According to BEEF-vdW on rescaled rev-vdW-DF2 geometries, stepped Ru(10-15) with one Ru atom at a depth of 0.8 Å replaced by S (S does not stay on-site when relaxed) (remark: the same calculation in rev-vdW-DF2 missed its lab check on pure metals; metastable, as the impurity lies lower away from the site) has a substitution energy (S taken from gaseous H2S minus H2, Ru returned to solid Ru) of -0.47 eV and a segregation energy (from the like site 3.9 Å deep, negative if this site is favored) of -2.37 eV. According to RPBE on rescaled rev-vdW-DF2 geometries, Ti substituting for one Cu atom in the first layer of the Cu(110) surface (remark: the same calculation in rev-vdW-DF2 missed its lab check on pure metals) has a substitution energy (Ti taken from solid Ti, Cu returned to solid Cu) of 0.75 eV and a segregation energy (from the like site 3.7 Å deep, negative if this site is favored) of 0.49 eV. According to RPBE on rescaled rev-vdW-DF2 geometries, substitutional Cl on one Si site 3.2 Å below the Si-terminated Mo3Si(110) surface (remark: the same calculation in rev-vdW-DF2 missed its lab check on pure metals) has a substitution energy (Cl taken from gaseous HCl minus ½ H2, Si returned to solid Si) of 5.74 eV. At the r2SCAN+rVV10 on rescaled rev-vdW-DF2 geometries level, Sn_Al in IrAl(110) (top surface layer, Al/Ir-terminated) (remark: the same calculation in rev-vdW-DF2 missed its lab check on pure metals) shows a substitution energy (Sn taken from solid α-Sn, Al returned to solid Al) of 0.22 eV and a segregation energy (from the like site 4.4 Å deep, negative if this site is favored) of -2.82 eV. At the r2SCAN+rVV10 on rescaled rev-vdW-DF2 geometries level, Mo in place of one Co atom 2.1 Å below the Al/Co-terminated CoAl(110) surface (remark: the same calculation in rev-vdW-DF2 missed its lab check on pure metals; the slab may have a lower magnetic state) shows a substitution energy (Mo taken from solid Mo, Co returned to ferromagnetic solid Co) of 1.76 eV and a segregation energy (from the like site 4.1 Å deep, negative if this site is favored) of -0.77 eV. According to DFT (r2SCAN), Mo substituted at the Ta position in non-crystalline Ta4N5 (sample mean, one value per site) (remark: not checked against measurements; a learned potential made the glass) has a substitution energy (against bulk Mo and bulk Ta) of 1.32 eV. At the r2SCAN+rVV10 on rescaled rev-vdW-DF2 geometries level, a single gallium atom substituted into the molybdenum lattice 4.4 Å beneath the (110) face (remark: the same calculation in rev-vdW-DF2 missed its lab check on pure metals) shows a substitution energy (Ga taken from gaseous GaH3 minus 3/2 H2, Mo returned to solid Mo) of -1.72 eV. At the r2SCAN+rVV10 on rescaled rev-vdW-DF2 geometries level, substitutional Pt on one Si site 2.7 Å below the Si-terminated IrSi(011) surface (indices refer to a cell with b < a < c) (remark: the same calculation in rev-vdW-DF2 missed its lab check on pure metals) shows a substitution energy (Pt taken from solid Pt, Si returned to solid Si) of 3.29 eV. At the BEEF-vdW on rescaled rev-vdW-DF2 geometries level, the C_Zr defect 4.6 Å beneath the Si-terminated (021) surface of ZrSi2 (axes c < a < b, C relaxes off the site) (remark: the same calculation in rev-vdW-DF2 missed its lab check on pure metals) shows a substitution energy (C taken from gaseous CH4 minus 2 H2, Zr returned to solid Zr) of 6.53 eV. According to RPBE on rescaled rev-vdW-DF2 geometries, substitutional P on one Al site 5.4 Å below the Al-terminated Al3Ti(110) surface (remark: the same calculation in rev-vdW-DF2 missed its lab check on pure metals) has a substitution energy (P taken from gaseous PH3 minus 3/2 H2, Al returned to solid Al) of -0.06 eV. At the BEEF-vdW on rescaled rev-vdW-DF2 geometries level, F substituting for one Sc atom at a depth of 0.2 Å in Al/Sc-terminated Al3Sc(111) (F does not stay on-site when relaxed) (remark: the same calculation in rev-vdW-DF2 missed its lab check on pure metals) shows a substitution energy (F taken from gaseous HF minus ½ H2, Sc returned to solid Sc) of 0.53 eV and a segregation energy (from the like site 4.9 Å deep, negative if this site is favored) of -1.95 eV. According to BEEF-vdW on rescaled rev-vdW-DF2 geometries, N in place of one Rh atom 2.2 Å below the stepped Rh(211) surface (N relaxes off the site) (remark: the same calculation in rev-vdW-DF2 missed its lab check on pure metals; metastable, as a structure with a displaced host atom lies lower) has a substitution energy (N taken from gaseous NH3 minus 3/2 H2, Rh returned to solid Rh) of 1.96 eV and a segregation energy (from the like site 4.5 Å deep, negative if this site is favored) of -1.61 eV. At the RPBE on rescaled rev-vdW-DF2 geometries level, Pt substituting for one Si atom at a depth of 1.6 Å in Ni/Si-terminated NiSi(010) (indices refer to a cell with b < a < c) (remark: the same calculation in rev-vdW-DF2 missed its lab check on pure metals; a host atom moved far off its site) shows a substitution energy (Pt taken from solid Pt, Si returned to solid Si) of 0.36 eV and a segregation energy (from the like site 5.0 Å deep, negative if this site is favored) of -1.02 eV. According to r2SCAN+rVV10 on rescaled rev-vdW-DF2 geometries, C occupying a single Ru vacancy in CsCl-type RuSi, 2.2 Å below the mixed Ru–Si termination of the (110) surface (C does not stay on-site when relaxed) (remark: the same calculation in rev-vdW-DF2 missed its lab check on pure metals; metastable, as the impurity lies lower away from the site) has a substitution energy (C taken from gaseous CH4 minus 2 H2, Ru returned to solid Ru) of 5.28 eV and a segregation energy (from the like site 4.2 Å deep, negative if this site is favored) of -0.25 eV. At the BEEF-vdW on rescaled rev-vdW-DF2 geometries level, Al in place of one Si atom 4.5 Å below the Mo/Si-terminated tetragonal MoSi2(110) surface (remark: the same calculation in rev-vdW-DF2 missed its lab check on pure metals) shows a substitution energy (Al taken from solid Al, Si returned to solid Si) of 0.17 eV. According to r2SCAN+rVV10 on rescaled rev-vdW-DF2 geometries, Ru in place of one Si atom 1.9 Å below the Si-terminated TaSi2(10-12) surface (remark: the same calculation in rev-vdW-DF2 missed its lab check on pure metals) has a substitution energy (Ru taken from solid Ru, Si returned to solid Si) of 1.23 eV and a segregation energy (from the like site 4.2 Å deep, negative if this site is favored) of -0.53 eV. At the BEEF-vdW on rescaled rev-vdW-DF2 geometries level, F in place of one Si atom in the top plane of the Si-terminated C49-TiSi2(021) surface (axes a < c < b, F relaxes off the site) (remark: the same calculation in rev-vdW-DF2 missed its lab check on pure metals; the real surface would probably be partly covered by its own adatoms) shows a substitution energy (F taken from gaseous HF minus ½ H2, Si returned to solid Si) of -1.31 eV and a segregation energy (from the like site 5.4 Å deep, negative if this site is favored) of -3.11 eV. At the BEEF-vdW on rescaled rev-vdW-DF2 geometries level, Ga in place of one Si atom 4.1 Å below the Si-terminated NbSi2(10-12) surface (remark: the same calculation in rev-vdW-DF2 missed its lab check on pure metals) shows a substitution energy (Ga taken from gaseous GaH3 minus 3/2 H2, Si returned to solid Si) of -0.74 eV. At the RPBE on rescaled rev-vdW-DF2 geometries level, substitutional O on one Sc site 4.8 Å below the Sc-terminated ScSi(010) surface (axes c < a < b, O relaxes off the site) (remark: the same calculation in rev-vdW-DF2 missed its lab check on pure metals) shows a substitution energy (O taken from gaseous H2O minus H2, Sc returned to solid Sc) of 2.53 eV. At the RPBE on rescaled rev-vdW-DF2 geometries level, Ti in place of one Al atom 2.8 Å below the Al-terminated RuAl(100) surface (remark: the same calculation in rev-vdW-DF2 missed its lab check on pure metals) shows a substitution energy (Ti taken from solid Ti, Al returned to solid Al) of -0.50 eV and a segregation energy (from the like site 5.8 Å deep, negative if this site is favored) of 0.08 eV. According to rev-vdW-DF2, Cu in place of one Al atom 5.3 Å below the Al-terminated Al3Ta(110) surface (remark: this method missed its lab check on pure metals) has a substitution energy (Cu taken from solid Cu, Al returned to solid Al) of 0.50 eV. At the rev-vdW-DF2 level, N in place of one Ir atom in the top plane of the Ir(100) surface (N relaxes off the site) (remark: this method missed its lab check on pure metals; the real surface reconstructs, unlike this one) shows a substitution energy (N taken from gaseous NH3 minus 3/2 H2, Ir returned to solid Ir) of 1.17 eV and a segregation energy (from the like site 3.8 Å deep, negative if this site is favored) of -3.55 eV. According to PBEsol on r2SCAN geometries, Nb on Ta's site in amorphous Ta36Si14N50 (mean over sites) (remark: not checked against measurements; a learned potential made the glass; only 1 site gave a value) has a substitution energy (against bulk Nb and bulk Ta) of 0.03 eV. According to r2SCAN+rVV10 on rescaled rev-vdW-DF2 geometries, Ge in place of one Si atom 1.9 Å below the Co/Si-terminated CoSi2(110) surface (remark: the same calculation in rev-vdW-DF2 missed its lab check on pure metals) has a substitution energy (Ge taken from solid Ge, Si returned to solid Si) of 0.74 eV and a segregation energy (from the like site 3.8 Å deep, negative if this site is favored) of 0.02 eV.